Simulation summary

compound, space group, theory, result
Hf3Cu4Sn2 intermetallic, P-62m, DFT (r2SCAN), NN Cu–Cu separation 2.54 angstrom; d_NN(Hf–Cu) 2.59 angstrom; d_NN(Cu–Sn) 2.61 angstrom
Zr6C5 (zirconium carbide), C2/m, DFT (r2SCAN), heat of formation -0.97 eV/atom